WO₂ adsorbed on (112)-oriented, Si-terminated tetragonal WSi₂ after prior adsorption of 12.1 O atoms/nm², surface cell area 1.24 nm² | rev-vdW-DF2 (remark: the surface itself rearranges; the layer rearranges into a higher form than its reference, and a lower one may exist; an adsorbed state may be short-lived; may include a further rebuilding of the surface) | nearest-neighbour W_ads–Si_surf distance 2.49 Å | shortest bond from adsorbate W to surface W 3.12 Å | nearest-neighbour O_ads–Si_surf distance 1.72 Å | largest W-O bond length inside the adsorbate 1.85 Å